Calculated properties

CaMgSnAs₂ (#36) by r2SCAN+rVV10 -> Sn 5s electron count per atom (filled states) 1.7, centre of gravity of the occupied Sn 5s states with respect to the top of the valence band -6.31 eV, Sn 5p electron count per atom (filled states) 2.3, As 4s electron count per atom (filled states) 1.7, centre of gravity of the occupied As 4s states with respect to the top of the valence band -10.45 eV, As 4p electron count per atom (filled states) 4.5
C18H13AuFP (P-1) by r2SCAN+rVV10 -> Au 5d electron count per atom (filled states) 9.6, centre of gravity of the occupied Au 5d states with respect to the top of the valence band -2.47 eV, C 2p electron count per atom (filled states) 2.9, centre of gravity of the occupied C 2p states with respect to the top of the valence band -4.74 eV, P 3p electron count per atom (filled states) 2.7, centre of gravity of the occupied P 3p states with respect to the top of the valence band -4.43 eV